Calculated properties

Within PBEsol+DMFT, Mn2As in P4/nmm (+2% uniaxial strain along [100]) is found to have a largest screened d-shell local moment in the paramagnetic phase of 3.679 μ_B and a largest instantaneous d-shell moment m_inst of 3.803 μ_B.